crystal  symmetry  functional  phonon contribution to the resistivity at T = 300 K along the best-conducting axis [micro-ohm cm]
hexagonal NiRe₃  P6₃/mmc  DFT (r2SCAN)  8.12